At the r²SCAN level, V2SF4 (space group P4/nmm) shows a ρ of 3.33 g/cm³, a signed distance to the hull of all other phases (positive above) of 173 meV per atom and a cohesive energy Ec of 4.88 eV/atom.
According to r²SCAN, Ga5Pt3 (space group P63/mmc, No. 194) has a ρ of 11.51 g/cm³, a signed distance to the hull of all other phases (positive above) of 203 meV per atom, a cohesive energy Ec of 4.35 eV/atom and a density of states at the Fermi level of 0.39 per eV per atom.
According to r2SCAN+rVV10, Ga2BiO5 (space group P21/c, No. 14) has a ρ of 7.41 g/cm³, a signed distance to the hull of all other phases (positive above) of 39 meV per atom and a cohesive energy Ec of 4.60 eV/atom.
According to r²SCAN, Al6Mn6NbSi8 (space group I4mm, No. 107) has a ρ of 5.17 g/cm³, a signed distance to the hull of all other phases (positive above) of 76 meV per atom, a cohesive energy Ec of 4.31 eV/atom and a density of states at the Fermi level of 0.20 per eV per atom.
According to r²SCAN, Al4Pt6PdY (space group I-4m2, No. 119) has a ρ of 13.31 g/cm³, a signed distance to the hull of all other phases (positive above) of 56 meV per atom, a cohesive energy Ec of 5.79 eV/atom and a density of states at the Fermi level of 0.29 per eV per atom.
According to r²SCAN, Zr2WMn2Fe (space group Cmcm) has a ρ of 9.03 g/cm³, a signed distance to the hull of all other phases (positive above) of 88 meV per atom, a cohesive energy Ec of 5.16 eV/atom and a density of states at the Fermi level of 0.93 per eV per atom.
According to r²SCAN, Ti2SiO6 (space group P-1, No. 2) has a ρ of 3.57 g/cm³, a signed distance to the hull of all other phases (positive above) of 38 meV per atom and a cohesive energy Ec of 6.64 eV/atom.
At the r2SCAN+rVV10 level, In5As4P (space group C2) shows a ρ of 5.45 g/cm³, a signed distance to the hull of all other phases (positive above) of 2 meV per atom and a cohesive energy Ec of 3.26 eV/atom.
According to r²SCAN, Ba2RhO5 (space group Pnma) has a ρ of 6.36 g/cm³, a signed distance to the hull of all other phases (positive above) of 13 meV per atom and a cohesive energy Ec of 4.90 eV/atom.
At the r²SCAN level, In2Zn3O4 (space group P-3m1, No. 164) (non-spin-polarized) shows a ρ of 6.40 g/cm³, a cohesive energy Ec of 3.66 eV/atom and a density of states at the Fermi level of 0.086 per eV per atom.
At the r²SCAN level, CoFeGe2 (space group Pm-3m, No. 221) shows a ρ of 8.88 g/cm³, a signed distance to the hull of all other phases (positive above) of 308 meV per atom, a cohesive energy Ec of 4.09 eV/atom and a density of states at the Fermi level of 0.29 per eV per atom.
At the r²SCAN level, Zr5Al3C2 (space group P63/mmc) shows a ρ of 5.14 g/cm³, a signed distance to the hull of all other phases (positive above) of 121 meV per atom, a cohesive energy Ec of 6.07 eV/atom and a density of states at the Fermi level of 0.54 per eV per atom.
According to r²SCAN, RuLaSiO5 (space group P21, No. 4) (non-spin-polarized) has a ρ of 6.04 g/cm³ and a cohesive energy Ec of 6.26 eV/atom.
At the r2SCAN+rVV10 level, AgZn2InSe4 (space group Pc) shows a ρ of 5.59 g/cm³, a signed distance to the hull of all other phases (positive above) of 11 meV per atom and a cohesive energy Ec of 3.15 eV/atom.
At the r²SCAN level, GaFeGe (space group Fddd, No. 70) shows a ρ of 7.53 g/cm³, a signed distance to the hull of all other phases (positive above) of 107 meV per atom, a cohesive energy Ec of 3.76 eV/atom and a density of states at the Fermi level of 0.47 per eV per atom.
At the r²SCAN level, HfSr2O3 (space group Immm, No. 71) shows a ρ of 6.68 g/cm³, a signed distance to the hull of all other phases (positive above) of 114 meV per atom, a cohesive energy Ec of 6.01 eV/atom and a density of states at the Fermi level of 0.11 per eV per atom.
At the r2SCAN+rVV10 level, HfBiYO5 (space group P21/c, No. 14) (non-spin-polarized) shows a ρ of 8.13 g/cm³ and a cohesive energy Ec of 6.59 eV/atom.
At the r²SCAN level, Ga3LaO6 (space group C2/c, No. 15) shows a ρ of 6.09 g/cm³ and a cohesive energy Ec of 5.46 eV/atom.
According to r²SCAN, Ga3Rh (space group Cmcm, No. 63) has a ρ of 8.33 g/cm³, a signed distance to the hull of all other phases (positive above) of -1 meV per atom, a cohesive energy Ec of 3.94 eV/atom and a density of states at the Fermi level of 0.30 per eV per atom.
According to r2SCAN+rVV10, Hf4S5 (space group Pmn21, No. 31) (non-spin-polarized) has a ρ of 8.77 g/cm³, a cohesive energy Ec of 6.42 eV/atom and a density of states at the Fermi level of 0.247 per eV per atom.
At the r2SCAN+rVV10 level, SnSc2O5 (space group C2/c, No. 15) shows a ρ of 5.15 g/cm³, a signed distance to the hull of all other phases (positive above) of 67 meV per atom and a cohesive energy Ec of 6.38 eV/atom.
At the r2SCAN+rVV10 level, Au2IrWSe6 (space group P21/m) (no spin) shows a ρ of 8.87 g/cm³, a cohesive energy Ec of 4.24 eV/atom and a density of states at the Fermi level of 0.171 per eV per atom.
According to r²SCAN, IrFe3Ba2As4 (space group C222, No. 21) has a ρ of 7.34 g/cm³, a signed distance to the hull of all other phases (positive above) of 62 meV per atom, a cohesive energy Ec of 4.32 eV/atom and a density of states at the Fermi level of 0.49 per eV per atom.
According to r2SCAN+U+rVV10, NiSb3O6 (space group Cmmm, No. 65) has a ρ of 6.98 g/cm³, a signed distance to the hull of all other phases (positive above) of 253 meV per atom and a density of states at the Fermi level of 0.11 per eV per atom.